First-principles data

Crystal & Space group & System & Method & Remark & Result \\
\hline
silver tantalum selenide Ag2Ta3Se6 & Cmc21, orthorhombic & no spin & r²SCAN & - & crystal density 8.45 g/cm³; atomization energy per atom 4.77 eV atom⁻¹; electronic DOS g(E_F) 0.312 per eV per atom \\
Sr5Pt2CuAgSb4Cl2 & R3m, rhombohedral & - & r²SCAN+rVV10, for its lowest face & - & specific surface energy 0.19 J/m2; workfunction ϕ 4.25 eV \\
YNiAl4 intermetallic & Cmcm, orthorhombic & - & r²SCAN & - & theoretical bandgap energy 0.00 eV \\
zirconium tin nitride Zr8Sn2N7 & P-3m1, trigonal & - & r²SCAN+rVV10 & - & theoretical bandgap energy 0.00 eV \\
hafnium titanium molybdenum oxide HfTiMoO7 & P21/m, monoclinic & - & r²SCAN+rVV10 & - & volume 12.0 Å3/atom \\
potassium nickel tin selenide K2NiSnSe4 & I4/mcm, tetragonal & - & r²SCAN & - & volume 27.4 Å3/atom \\
Ac2MgGeO6 & R-3, rhombohedral & (10-14) slab & r²SCAN & - & specific surface energy 1.35 J/m2 \\
cadmium titanium telluride Cd14TiTe16 & P-42m, tetragonal & (110) slab & r²SCAN+rVV10 & - & specific surface energy 0.41 J/m2 \\
thallium scandium zirconium nitride Tl2Sc4Zr6N9 & P-3m1, trigonal & - & r²SCAN & - & crystal density 7.38 g/cm³; energy above the convex hull of competing phases 63 meV atom⁻¹; atomization energy per atom 6.40 eV atom⁻¹; electronic DOS g(E_F) 0.38 per eV per atom \\
CuGeSbTe & R-3m & (0001) surface & r²SCAN+rVV10 & - & work function φ 4.33 eV \\
Sc4Zr2Nb4GeC8 & P2/m & interstitial He & revTPSS & in a cell of 38 atoms & He binding energy (one added atom) -0.75 eV; effective volume of one added helium atom 3.9 Å^3 \\
potassium rhodium antimonide KRhSb & P4/nmm, tetragonal & - & r²SCAN+rVV10 & - & theoretical bandgap energy 0.00 eV \\
nickel platinum indium telluride NiPt2InTe2 & P63/mmc, hexagonal & - & r²SCAN & - & theoretical bandgap energy 0.00 eV \\
tungsten molybdenum carbide WMo2C3 & P4/mmm, tetragonal & - & r²SCAN & - & volume 12.3 Å3/atom \\
CdSnSbP & Cc, monoclinic & (010) slab & r²SCAN+rVV10 & - & specific surface energy 0.65 J/m2 \\
sodium tin antimonide NaSn2Sb2 & C2/m, monoclinic & - & r²SCAN & - & magnetic moment 0.00 μ_B/atom \\
Ni8N & Pmma & (001) surface & r²SCAN & - & molecular H2O adsorption energy (DFT, r2SCAN) -0.20 eV \\
barium thorium tin oxide BaThSnO & P4/nmm, tetragonal & - & r²SCAN+rVV10 & - & surface energy for the energetically favored orientation and termination 0.37 J/m2; Φ (lowest-energy face, lowest-energy termination) 2.59 eV \\
La3BiO2S4 & P21/m & - & G0W0 from r²SCAN (with r²SCAN's spin-orbit coupling added) & - & theoretical smallest direct gap from G0W0 with spin-orbit coupling 2.88 eV; theoretical G0W0+SOC direct–fundamental gap difference 0.16 eV \\
CsBa2Ta2O6(BO3) & P-421m, tetragonal & - & HSE06 & - & theoretical bandgap energy 3.83 eV \\
tungsten platinum carbide W2Pt2C & P63/mmc, hexagonal & (10-10) slab, slab: large & r²SCAN & - & DFT-r2SCAN adsorption energy of atomic fluorine -1.85 eV \\
Au5Zn intermetallic & Cmmm, orthorhombic & - & r²SCAN & - & compression modulus 147 GPa \\
MoSeS & Pnnm, orthorhombic & - & r²SCAN & - & crystal density 5.62 g/cm³; energy above the convex hull of competing phases -1 meV atom⁻¹; atomization energy per atom 4.57 eV atom⁻¹ \\
cesium vanadium oxide CsV4O8 & Cm, monoclinic & - & r²SCAN & - & enthalpy of formation -2.55 eV atom⁻¹ \\
Cu3ZnGa2Si5AsP12 & I-4, tetragonal & - & r²SCAN & - & crystal density 3.68 g/cm³; energy above the convex hull of competing phases 28 meV atom⁻¹; atomization energy per atom 3.87 eV atom⁻¹ \\
BaPdPtTlIn & P4/nmm, tetragonal & (103) slab & r²SCAN & - & work function φ 3.44 eV \\
strontium bismuth telluride Sr5Bi2Te2 & R3, rhombohedral & - & r²SCAN+rVV10 & - & magnetic moment 0.00 μ_B/atom \\
cobalt silicide Co5Si3 & P63/mcm, hexagonal & - & r²SCAN & - & magnetic moment 0.59 μ_B/atom \\
magnesium hafnium beryllium boride Mg3HfBe2B26 & C2, monoclinic & - & r²SCAN+rVV10 & - & theoretical bandgap energy 1.01 eV \\
titanium aluminum germanide TiAl2Ge & I-4m2, tetragonal & - & LDA & - & volume 14.8 Å3/atom \\
Rb2WO(O2)F4 & Cmc21 & - & HSE06 & - & theoretical min. direct gap 5.03 eV; theoretical SOC-corrected band gap 4.98 eV \\
calcium vanadium oxide Ca3VO4 & I4/mmm, tetragonal & neutral missing vanadium atom, V-rich & r²SCAN+U & - & formation energy E_f 0.51 eV \\